Simulation summary

[r2SCAN with spin–orbit coupling] alpha-SnS: hole-band spin splitting = 0.00 meV, VB spin-splitting coefficient α = 0.00 eV Å, conduction-band spin splitting = 0.00 meV, k-linear conduction-band spin-splitting coefficient = 0.00 eV Å
[r2SCAN with spin–orbit coupling] ZnC8O4F4·4H2O [P-1]: hole-band spin splitting = 0.00 meV, VB spin-splitting coefficient α = 0.00 eV Å, conduction-band spin splitting = 0.00 meV, k-linear conduction-band spin-splitting coefficient = 0.00 eV Å
[r2SCAN with spin–orbit coupling] Sc4O4Se3 [Amm2]: hole-band spin splitting = 0.00 meV, conduction-band spin splitting = 0.00 meV
[r2SCAN with spin–orbit coupling] MgHgSeS [R3m]: hole-band spin splitting = 0.00 meV, conduction-band spin splitting = 0.00 meV, k-linear conduction-band spin-splitting coefficient = 0.33 eV Å
[r2SCAN with spin–orbit coupling] Ba2AlTaO6 [R-3m]: hole-band spin splitting = 0.00 meV, VB spin-splitting coefficient α = 0.00 eV Å, conduction-band spin splitting = 0.00 meV, k-linear conduction-band spin-splitting coefficient = 0.00 eV Å
[r2SCAN with spin–orbit coupling] CsRbInBr3 [Cmmm]: hole-band spin splitting = 0.00 meV, VB spin-splitting coefficient α = 0.00 eV Å, conduction-band spin splitting = 0.00 meV, k-linear conduction-band spin-splitting coefficient = 0.00 eV Å
[r2SCAN with spin–orbit coupling] laurionite-type Pb(OH)Br: hole-band spin splitting = 0.00 meV, VB spin-splitting coefficient α = 0.00 eV Å, conduction-band spin splitting = 0.00 meV, k-linear conduction-band spin-splitting coefficient = 0.00 eV Å
[r2SCAN with spin–orbit coupling] Na4Tl3InO8 [R-3m]: hole-band spin splitting = 0.00 meV, VB spin-splitting coefficient α = 0.00 eV Å, conduction-band spin splitting = 0.00 meV, k-linear conduction-band spin-splitting coefficient = 0.00 eV Å
[r2SCAN with spin–orbit coupling] Ac4TiO4Se4 [C2/m]: hole-band spin splitting = 0.00 meV, VB spin-splitting coefficient α = 0.00 eV Å, conduction-band spin splitting = 0.00 meV, k-linear conduction-band spin-splitting coefficient = 0.00 eV Å
[r2SCAN with spin–orbit coupling] CeHCl5 [C2/c]: hole-band spin splitting = 0.00 meV, VB spin-splitting coefficient α = 0.00 eV Å, conduction-band spin splitting = 0.00 meV, k-linear conduction-band spin-splitting coefficient = 0.00 eV Å
[r2SCAN with spin–orbit coupling] C8H3Cl3N2O2 [P-1]: hole-band spin splitting = 0.00 meV, VB spin-splitting coefficient α = 0.00 eV Å, conduction-band spin splitting = 0.00 meV, k-linear conduction-band spin-splitting coefficient = 0.00 eV Å
[r2SCAN with spin–orbit coupling] FrSbF6 [R-3]: hole-band spin splitting = 0.00 meV, VB spin-splitting coefficient α = 0.00 eV Å, conduction-band spin splitting = 0.00 meV, k-linear conduction-band spin-splitting coefficient = 0.00 eV Å
[r2SCAN with spin–orbit coupling] orthorhombic In2W3O12: hole-band spin splitting = 0.00 meV, VB spin-splitting coefficient α = 0.00 eV Å, conduction-band spin splitting = 0.00 meV, k-linear conduction-band spin-splitting coefficient = 0.00 eV Å
[r2SCAN with spin–orbit coupling] LuAg5F8 [I-4]: hole-band spin splitting = 1 meV, conduction-band spin splitting = 0.00 meV
[r2SCAN with spin–orbit coupling] MgGaAlSe4 [I-4]: hole-band spin splitting = 0.00 meV, conduction-band spin splitting = 0.00 meV
[r2SCAN with spin–orbit coupling] MgGaAs [C2]: hole-band spin splitting = 12 meV, conduction-band spin splitting = 0.00 meV, k-linear conduction-band spin-splitting coefficient = 0.08 eV Å
[r2SCAN with spin–orbit coupling] C20H14ClN [P-1]: hole-band spin splitting = 0.00 meV, VB spin-splitting coefficient α = 0.00 eV Å, conduction-band spin splitting = 0.00 meV, k-linear conduction-band spin-splitting coefficient = 0.00 eV Å
[r2SCAN with spin–orbit coupling] CsRbTeSe [P3m1]: hole-band spin splitting = 0.00 meV, conduction-band spin splitting = 0.00 meV
[r2SCAN with spin–orbit coupling] CdAl2Br6Cl2 [P-3]: hole-band spin splitting = 0.00 meV, VB spin-splitting coefficient α = 0.00 eV Å, conduction-band spin splitting = 0.00 meV, k-linear conduction-band spin-splitting coefficient = 0.00 eV Å
[r2SCAN with spin–orbit coupling] Na3LiZnTeO6 [C2]: hole-band spin splitting = 7 meV, conduction-band spin splitting = 0.00 meV
[r2SCAN with spin–orbit coupling] Ca(IO3)2·H2O [P21/c]: hole-band spin splitting = 0.00 meV, VB spin-splitting coefficient α = 0.00 eV Å, conduction-band spin splitting = 0.00 meV, k-linear conduction-band spin-splitting coefficient = 0.00 eV Å
[r2SCAN with spin–orbit coupling] CsRbKBi [F-43m]: hole-band spin splitting = 0.00 meV, VB spin-splitting coefficient α = 0.05 eV Å, conduction-band spin splitting = 0.00 meV
[r2SCAN with spin–orbit coupling] BiZrCl2 [P-1]: hole-band spin splitting = 0.00 meV, VB spin-splitting coefficient α = 0.00 eV Å, conduction-band spin splitting = 0.00 meV, k-linear conduction-band spin-splitting coefficient = 0.00 eV Å
[r2SCAN with spin–orbit coupling] Ba4OSe3 [Pmm2]: hole-band spin splitting = 0.00 meV, VB spin-splitting coefficient α = 0.17 eV Å, conduction-band spin splitting = 0.00 meV
[r2SCAN with spin–orbit coupling] Bi4V2O11 [C2]: hole-band spin splitting = 4 meV, conduction-band spin splitting = 0.00 meV
[r2SCAN with spin–orbit coupling] BaCu2TiS4 [I222]: hole-band spin splitting = 0.00 meV, VB spin-splitting coefficient α = 0.10 eV Å, conduction-band spin splitting = 0.00 meV
[r2SCAN with spin–orbit coupling] C15H11ClO4 [P21]: hole-band spin splitting = 0.00 meV, conduction-band spin splitting = 0.00 meV
[r2SCAN with spin–orbit coupling] Sr5NbN5 [Pbcm]: hole-band spin splitting = 0.00 meV, VB spin-splitting coefficient α = 0.00 eV Å, conduction-band spin splitting = 0.00 meV, k-linear conduction-band spin-splitting coefficient = 0.00 eV Å
[r2SCAN with spin–orbit coupling] Ba4BiPO [I4mm]: hole-band spin splitting = 0.00 meV, conduction-band spin splitting = 0.00 meV, k-linear conduction-band spin-splitting coefficient = 0.07 eV Å
[r2SCAN with spin–orbit coupling] LiPdPaS3 [Cmcm]: hole-band spin splitting = 0.00 meV, VB spin-splitting coefficient α = 0.00 eV Å, conduction-band spin splitting = 0.00 meV, k-linear conduction-band spin-splitting coefficient = 0.00 eV Å
[r2SCAN with spin–orbit coupling] C10H10AuCl5N2 [Ibam]: hole-band spin splitting = 0.00 meV, VB spin-splitting coefficient α = 0.00 eV Å, conduction-band spin splitting = 0.00 meV, k-linear conduction-band spin-splitting coefficient = 0.00 eV Å
[r2SCAN with spin–orbit coupling] TlNF [P21/c]: hole-band spin splitting = 0.00 meV, VB spin-splitting coefficient α = 0.00 eV Å, conduction-band spin splitting = 0.00 meV, k-linear conduction-band spin-splitting coefficient = 0.00 eV Å